First-principles data

At the hybrid DFT (HSE06) level, the O self-interstitial in hexagonal perovskite Ba5Ta4O15 (remark: further charges may be stable) shows a transition level above valence band (0/-2) of 3.51 eV and a transition level below conduction band (0/-2) of 1.02 eV.
At the DFT (r2SCAN) level, a random mixed crystal of Gd2TiRuO7 (space group No. 227) shows a volume of 12.1 Å³ per atom.
According to r2SCAN with HSE06 band edges, O on As's site in ZnGa2SiAs4 (space group I-42m) (in the growth that favours it most) (remark: further charges may be stable) has a formation energy with Fermi level at valence band top (charge +1) of 2.33 eV, a formation energy with Fermi level at valence band top (charge 0) of 3.20 eV, a formation energy with Fermi level at valence band top (charge -1) of 3.90 eV and a formation energy with Fermi level at valence band top (charge -2) of 5.90 eV.
According to r2SCAN with HSE06 band edges, a S vacancy in rock salt MgS (at the allowed chemical potentials that minimize its formation energy) (remark: further charges may be stable) has a formation energy with Fermi level at valence band top (charge +2) of -3.32 eV, a formation energy with Fermi level at valence band top (charge +1) of -1.23 eV and a formation energy with Fermi level at valence band top (charge 0) of 1.40 eV.
At the DFT (r2SCAN) level, a (111)-oriented cubic YPd3S4 surface (space group No. 223) (Pd3S4 termination above Y) shows a work function of 5.25 eV.
According to hybrid DFT (HSE06), a random mixed crystal of ZnGeAs1.786P0.214 (space group No. 122) has a gaps to the conduction edge at other points (zone-boundary point k = (0.5, 0.5, 0)) of 1.37 eV.
According to DFT (r2SCAN), Cl on C's site next to P on C's site in 4H-SiC (space group P63mc) has a binding energy (positive if they attract) (Cl_C(+2) + P_C(+1) → Cl_C–P_C(+3)) of -0.82 eV, a binding energy (positive if they attract) (Cl_C(+1) + P_C(+1) → Cl_C–P_C(+2)) of -0.34 eV, a binding energy (positive if they attract) (Cl_C(0) + P_C(+1) → Cl_C–P_C(+1)) of -0.19 eV and a binding energy (positive if they attract) (Cl_C(-1) + P_C(+1) → Cl_C–P_C(0)) of 0.13 eV.
According to r2SCAN+rVV10 with HSE06 band edges, Zn-site Al in rhombohedral ordered ZnTe0.25Se0.75 (space group No. 160) (3a site at x = 0, y = 0, z = 0, growth conditions giving the lowest defect formation energy) has a formation energy with Fermi level in mid gap of 0.15 eV.
According to hybrid DFT (HSE06), a (110)-oriented cubic ZnTa2N4 surface (space group No. 227) (a half-occupied layer of Ta termination above N, from the bulk band edges) has an electron affinity of 3.32 eV.
According to DD-RSH-CAM, a S vacancy in orthorhombic Li3BS3 (space group No. 62) has a transition level above valence band (+2/+1) of 2.46 eV, a transition level below conduction band (+2/+1) of 2.99 eV, a transition level above valence band (+1/0) of 2.51 eV, a transition level below conduction band (+1/0) of 2.94 eV, a transition level above valence band (0/-1) of 5.02 eV and a transition level below conduction band (0/-1) of 0.44 eV.
At the DFT (r2SCAN) level, a (001)-oriented monoclinic Hf2NiP surface (space group No. 11) (Hf termination above P) shows a surface energy of 2.52 J/m².
According to r2SCAN+rVV10, a (110)-oriented spinel Y2CdS4 surface (a half-occupied layer of Y termination above S) has a filled surface states above valence top of 0.71 eV and a tensile surface stress averaged over directions of 0.1 N/m.
At the r2SCAN with HSE06 band edges level, Ta-site Hf in B-Ta2O5 shows an emission width at 300 K (electron capture at charge 0) of 0.67 eV.
At the r2SCAN with HSE06 band edges level, a Cu vacancy in monoclinic Cu2CdGeSe3S (space group No. 8) (at the allowed chemical potentials that minimize its formation energy) shows a formation energy with Fermi level at valence band top (charge 0) of 0.78 eV and a formation energy with Fermi level at valence band top (charge -1) of 0.82 eV.
At the r2SCAN+rVV10 level, a (110)-oriented tetragonal Ag2MgGeTe4 surface (space group No. 121) (MgGeTe2 termination above Te, from the bulk band edges) shows an ionization potential of 5.19 eV.
At the DFT (r2SCAN) level, a (101)-oriented orthorhombic Ba2Pt2Ag surface (space group No. 71) (a half-occupied layer of Ag termination above Ba) shows an outer atoms move out from slab middle (Ag) of -0.26 Å.